Computed values

| Formula | Case | Method | Remark | Result |
|---|---|---|---|---|
| polar orthorhombic (Pca21) ZrO2 with Ho on 6.25% of the cation sites and compensating vacancies on 1.56% of the O sites | stress-free, one quasi-random Zr30Ho2O63 cell, uniform polarization reversal through the tetragonal structure | HSE06 on r2SCAN+rVV10 geometries | 4f levels left out | theoretical band gap (at the transition state) 5.16 eV |
| perovskite BaTiO3 with 1 Al for Ti and 1 Nb for Ti in 8 formula units | lowest arrangement found, stress-free, space group Cm | HSE06 on r2SCAN+rVV10 geometries | not checked against measurements | theoretical band gap 3.31 eV |
| wurtzite ZnO with Na on 25% of the cation sites and Al on 25% of the cation sites | stress-free, one quasi-random Zn24Na12Al12O48 cell | hybrid DFT (HSE06) | this method missed its lab check | theoretical band gap (counting any defect levels) 2.11 eV |
| polar orthorhombic (Pca21) Hf0.5Zr0.5O2 with Sr on 3.12% of the cation sites and compensating vacancies on 1.56% of the O sites | clamped to the polar phase's (001) plane at -3% biaxial strain, in its own lowest orientation, one quasi-random Zr16Hf15SrO63 cell | HSE06 on r2SCAN+rVV10 geometries | not checked against measurements | theoretical band gap (counting any defect levels) 5.29 eV |
| rock salt AlN with Li on 2.08% of the cation sites and Hf on 4.17% of the cation sites | stress-free, one quasi-random Al45Hf2LiN48 cell | DFT (r2SCAN) | the same calculation in HSE06 missed its lab check | theoretical band gap (counting any defect levels) 2.69 eV |
| a bilayer of BiTeCl (Te-Bi-Cl from the bottom) in AbC AbC stacking | sites lettered from the bottom, anions in capitals | rev-vdW-DF2 | not checked against measurements | theoretical band gap 0.92 eV |
| tetragonal (P42/nmc) ZrO2 with Ge on 6.25% of the cation sites and Ti on 6.25% of the cation sites | stress-free, one quasi-random Zr28Ge2Ti2O64 cell | HSE06 on r2SCAN+rVV10 geometries | not checked against measurements | theoretical band gap (counting any defect levels) 4.64 eV |
| antipolar orthorhombic (Pbca) HfO2 co-doped with 6.25 cat.% Si and 6.25 cat.% Sn | stress-free, one quasi-random Hf28Si2Sn2O64 cell | DFT (r2SCAN) | not checked against measurements | theoretical band gap (counting any defect levels) 4.26 eV |
| ZrSSe (S-Zr-Se from the top) on PtSe2 in the AbC BcA stacking | sites lettered from the bottom, anions in capitals, strained to a common lattice | HSE06 on r2SCAN+rVV10 geometries | not checked against measurements | theoretical band gap 1.09 eV |
| rock salt AlN with Fe on 16.7% of the cation sites | stress-free, one quasi-random Al40Fe8N48 cell | HSE06 on r2SCAN+rVV10 geometries | this method missed its lab check; an electronic state is unsure; a structure has almost no gap, so the k-mesh may be too coarse | theoretical band gap (counting any defect levels) 0.64 eV |
| Sc/V co-doped tetragonal HfO2 (P42/nmc) with 3.12% Sc and 3.12% V on the cation sites | stress-free, one quasi-random Hf30ScVO64 cell | HSE06 on r2SCAN+rVV10 geometries | not checked against measurements | theoretical band gap (counting any defect levels) 3.95 eV |
| bilayer of GaSe-type Ga2SSe (Se-Ga-Ga-S from the bottom) on PtSe2 in AbC BaaB stacking | sites lettered from the bottom, anions in capitals, strained to a common lattice | HSE06 on r2SCAN+rVV10 geometries | not checked against measurements | theoretical band gap 1.84 eV |
| Hf0.5Zr0.5O2:Zn,W (6.25 and 6.25 cat%, respectively) in the monoclinic P21/c phase | stress-free, one quasi-random Hf14Zr14Zn2W2O64 cell | DFT (PBEsol) | not checked against measurements | theoretical band gap (counting any defect levels) 2.51 eV |
| layered hexagonal (held flat) AlN with Be on 12.5% of the cation sites and Ti on 12.5% of the cation sites | stress-free, one quasi-random Al36Be6Ti6N48 cell | r2SCAN+rVV10 | the same calculation in HSE06 missed its lab check | theoretical band gap (counting any defect levels) 1.17 eV |
| wurtzite AlN with Ca on 16.7% of the cation sites and Ti on 16.7% of the cation sites | (0001) film at +2% biaxial strain, one quasi-random Al32Ca8Ti8N48 cell, lowest unconstrained path found for polarization reversal in 48 formula units | HSE06 on r2SCAN+rVV10 geometries | - | theoretical band gap (at the transition state) 2.61 eV |
| BaZrO3 perovskite (1 Ba_Zr + 1 O vacancy per 8 f.u.) | lowest arrangement found, stress-free, space group P1 | DFT (PBEsol) | not checked against measurements | theoretical band gap 2.96 eV |
| bilayer of GaSe-type In2SSe (S-In-In-Se from the bottom) on InSe in AbbA CbbC stacking | sites lettered from the bottom, anions in capitals, strained to a common lattice | rev-vdW-DF2 with spin-orbit coupling | not checked against measurements | theoretical band gap 0.92 eV |
| arsenic-substituted GaN in the wurtzite structure at an anion-site concentration of 4.17% | stress-free, Ga48N46As2 cell, lowest unconstrained path found for polarization reversal in 48 formula units | HSE06 on r2SCAN+rVV10 geometries | - | theoretical band gap (at the transition state) 2.26 eV |
| anion-doped polar o-Hf0.5Zr0.5O2 with 3.12% of the anion sites occupied by N and 1.56% of the O sites vacant as charge compensation | (111) film at -2% biaxial strain, one quasi-random Hf16Zr16O61N2 cell | HSE06 on r2SCAN+rVV10 geometries | not checked against measurements | theoretical band gap (counting any defect levels) 4.68 eV |
| antipolar orthorhombic (Pbca) Hf0.75Zr0.25O2 with Sr on 3.12% of the cation sites and compensating vacancies on 1.56% of the O sites | stress-free, one quasi-random Hf23Zr8SrO63 cell | DFT-LDA | not checked against measurements | theoretical band gap (counting any defect levels) 3.94 eV |
| polar o-ZrO2 co-doped on the cation sublattice with Sc (6.25%) and Mo (3.12%) | stress-free, one quasi-random Zr29Sc2MoO64 cell, uniform polarization reversal with the polar and spacer layers swapping roles | HSE06 on r2SCAN+rVV10 geometries | the band's highest image may be no saddle; another path to the same state is lower | theoretical band gap (at the transition state) 3.78 eV |
| polar orthorhombic Hf0.75Zr0.25O2 (space group 29) with a cation-site Ti fraction of 3.12% | stress-free, one quasi-random Hf23Zr8TiO64 cell | HSE06 on r2SCAN+rVV10 geometries | not checked against measurements | theoretical band gap (counting any defect levels) 4.66 eV |
| zinc blende AlN co-doped with 16.7% Sr and 16.7% Ge on the cation sites | stress-free, one quasi-random Al32Sr8Ge8N48 cell | HSE06 on r2SCAN+rVV10 geometries | this method missed its lab check | theoretical band gap (counting any defect levels) 2.48 eV |
| B-Gd co-doped h-BN-like AlN (4.17% B, 4.17% Gd of cation sites), constrained to be planar | stress-free, one quasi-random Al44B2Gd2N48 cell | HSE06 on r2SCAN+rVV10 geometries | this method missed its lab check; 4f levels left out | theoretical band gap (counting any defect levels) 3.98 eV |
| a bilayer of MoSiGeN4 (N-Si-N-Mo-N-Ge-N from the bottom) on MoSi2N4 in AbBcBbA BaAcAaB stacking | sites lettered from the bottom, anions in capitals, strained to a common lattice | optB86b-vdW | not checked against measurements | theoretical band gap 1.51 eV |
| perovskite CaTiO3 with 2 Pb for Ca in 8 formula units | one quasi-random cell, stress-free, space group P42mc | HSE06 on r2SCAN+rVV10 geometries | not checked against measurements | theoretical band gap 3.38 eV |
| wurtzite AlN co-doped with Mg (16.7% of cation sites) and Si (16.7% of cation sites) | (0001) film at 0% biaxial strain, one quasi-random Al32Mg8Si8N48 cell, lowest unconstrained path found for polarization reversal in 48 formula units | HSE06 on r2SCAN+rVV10 geometries | - | theoretical band gap (at the transition state) 4.08 eV |
| Ba-alloyed RP Sr5Ti4O13 (2 Sr → Ba per 2 f.u.) | lowest arrangement found, stress-free, space group Cm | HSE06 on r2SCAN+rVV10 geometries | not checked against measurements | theoretical band gap 3.23 eV |
| antipolar o-ZrO2 (Pbca) with 6.25% Mg cation substitution compensated by 3.12% vacancies on the O sublattice | clamped to the polar phase's (111) plane at 0% biaxial strain, in its own lowest orientation, one quasi-random Zr30Mg2O62 cell | r2SCAN+rVV10 | not checked against measurements | theoretical band gap (counting any defect levels) 4.13 eV |
| polar orthorhombic (Pca21) ZrO2 with V on 3.12% of the cation sites and N on 1.56% of the anion sites | stress-free, one quasi-random Zr31VO63N cell, uniform polarization reversal with the polar and spacer layers swapping roles | HSE06 on r2SCAN+rVV10 geometries | - | theoretical band gap (at the transition state) 3.98 eV |
| P21/c-phase ZrO2 doped with magnesium (3.12% of cations), with oxygen vacancies on 1.56% of oxygen sites for charge compensation and on another 3.12% without compensation | stress-free, one quasi-random Zr31MgO61 cell | DFT (r2SCAN) | not checked against measurements | theoretical band gap (counting any defect levels) 1.01 eV |
| antipolar orthorhombic (Pbca) HfO2 co-doped with 6.25 cat.% La and 6.25 cat.% Nb | clamped to the polar phase's (001) plane at +2% biaxial strain, in its own lowest orientation, one quasi-random Hf28La2Nb2O64 cell | r2SCAN+rVV10 | not checked against measurements | theoretical band gap (counting any defect levels) 3.30 eV |